Computed values

| compound | symmetry | theory | formation energy [eV per atom] |
|---|---|---|---|
| intermetallic MgWOs2 | #225 | r2SCAN | -0.05 |